First-principles data

compound & space group & case & theory & result \\
\hline
rock-salt plutonium monoantimonide & - & (001) surface, 12.3 Å film & r²SCAN & γ$_{surf}$ 0.55 J m-2 \\
AgSbSeS$_{2}$ & Cm, #8 & - & GGA-PBEsol & ΔE$_{f}$ -0.12 eV/atom \\
NbPt$_{8}$ intermetallic & I4/mmm, #139 & (001) surface, 7.8 Å film & GGA-PBEsol & work function φ 5.35 eV \\
Ag4Al3 & - & (100) film, about 11 Å thick ({211} on the underlying cubic axes), with Hg for the outermost Ag & DFT-LDA & work function φ 4.24 eV \\